r²SCAN predicts that Cu1 O2 Rh1 (P6$_3$/mmc, hexagonal) has an isochoric specific heat capacity (298 K) of 0.374 J/(g K).
r²SCAN predicts that LaMoO4F (C2/m) has an isochoric specific heat capacity (298 K) of 0.432 J/(g K).
r²SCAN gives ordered Rb$_{0.25}$Na$_{0.75}$Li$_3$SiO$_4$ (I4/m, tetragonal) an isochoric specific heat capacity (298 K) of 1.03 J/(g K).
r²SCAN gives CaPdSeO6 (P312) an isochoric specific heat capacity (298 K) of 0.496 J/(g K).
r2SCAN+rVV10 gives Cs4USe5 (I4) an isochoric specific heat capacity (298 K) of 0.209 J/(g K).
r²SCAN gives Ca3MnN3 (Cmcm) an isochoric specific heat capacity (298 K) of 0.646 J/(g K).
r2SCAN+rVV10 gives olivine-type Ca$_2$GeS$_4$ an isochoric specific heat capacity (298 K) of 0.559 J/(g K).
r²SCAN predicts that O12 Sc6 Te1 (R-3, rhombohedral) has an isochoric specific heat capacity (298 K) of 0.596 J/(g K).
r2SCAN+rVV10 gives Ba1 S2 Zn1 (Pnma, orthorhombic) an isochoric specific heat capacity (298 K) of 0.350 J/(g K).
r²SCAN gives SrLu2O4 (Pnma) an isochoric specific heat capacity (298 K) of 0.291 J/(g K).
r2SCAN+U predicts that Cl4 Na2 Ti1 (Pbam, orthorhombic) has an isochoric specific heat capacity (298 K) of 0.702 J/(g K).
r2SCAN+rVV10 gives Cl4 Nb1 (C2/m, monoclinic) an isochoric specific heat capacity (298 K) of 0.484 J/(g K).
r2SCAN+U+rVV10 predicts that Cl3 Rb1 V1 (P6$_3$/mmc, hexagonal) has an isochoric specific heat capacity (298 K) of 0.483 J/(g K).
r²SCAN predicts that Ca4 O1 P1 Sb1 (I4mm, tetragonal) has an isochoric specific heat capacity (298 K) of 0.485 J/(g K).
r²SCAN predicts that BaB4O7 (Pmn21) has an isochoric specific heat capacity (298 K) of 0.535 J/(g K).
r2SCAN+U gives Mn1 O6 P2 (C2/c, monoclinic) an isochoric specific heat capacity (298 K) of 0.670 J/(g K).
r2SCAN+rVV10 gives Ba2 Ge1 P2 (P2$_1$/c, monoclinic) an isochoric specific heat capacity (298 K) of 0.287 J/(g K).
r²SCAN predicts that Ca1 O8 Te3 (C2/c, monoclinic) has an isochoric specific heat capacity (298 K) of 0.414 J/(g K).
r²SCAN gives F4 Sn1 Zn1 (P-1, triclinic) an isochoric specific heat capacity (298 K) of 0.514 J/(g K).
r2SCAN+rVV10 gives Ca6 Se5 Te1 (C2/m, monoclinic) an isochoric specific heat capacity (298 K) of 0.374 J/(g K).
r²SCAN predicts that MgSc$_2$Se$_4$ spinel has an isochoric specific heat capacity (298 K) of 0.381 J/(g K).
r2SCAN+U gives Mn2Ge3O8 (C2/m) an isochoric specific heat capacity (298 K) of 0.518 J/(g K).
r²SCAN gives Ba1 O8 Si3 Zn1 (P-1, triclinic) an isochoric specific heat capacity (298 K) of 0.521 J/(g K).
r²SCAN gives Ca2 O8 Pt3 (C2/m, monoclinic) an isochoric specific heat capacity (298 K) of 0.305 J/(g K).